Computed values

We ran B3LYP-D4/C-PCM on transition state 3 of the Ge(SiH3)2(OH)-SiH3 + NH2O⁻ reaction in water (Ge–Si scission pathway, cluster model of SiGe) (3 further explicit waters, etchant at 1 mol/L, associative path; at this point: H transfer) and found that its Ge-Si bond distance (bond to the leaving group) is 4.122 Å and its abs(ν_imag) is 1122 cm⁻¹.

We ran B3LYP-D4/C-PCM on the third transition state in the aqueous oxidation of the Ge-Si bond of Ge(SiH3)(OH)2-SiH3 (a cluster model of SiGe) by H2O2 with H3O⁺ (3 further explicit waters, etchant at 1 mol/L, its parts already together, multistep oxidation; at this point: 2 Ge-O bonds form, O-O breaks and 2 H transfers) and found that its Ge-Si bond distance (bond to the leaving group) is 3.148 Å, its abs(ν_imag) is 441 cm⁻¹, its germanium–oxygen separation along the forming bond is 2.206 Å and its ∠(forming bond, bond to LG) is 32 deg.